Calculated properties

At the hybrid DFT (HSE06) level, GaIn₄N₅ (No. 36) shows an electron Fermi-surface complexity factor calculated with the HSE06 hybrid functional of 0.9, a minimum eigenvalue of the electron effective mass tensor at the HSE06 level of 0.10 m₀, a maximum eigenvalue of the electron effective mass tensor at the HSE06 level of 0.11 m₀, a smallest HSE06 direct gap between the first and second conduction bands near the band edge of 2.96 eV, an assured Fermi surface complexity factor for electrons from HSE06 of 0.9 and an assured DOS mass m_d* for electrons from HSE06 of 0.10 m₀.